When B on Si's site with added H near the interface of SiO2 on Si(001) (model 2) (8.0 Å into the Si from interface 1) is calculated with HISS (remark: one site in one model; one charge is only metastable; the same calculation in HSE06 missed its lab check), the ε(0/-1) − E_VBM, Si is 1.68 eV.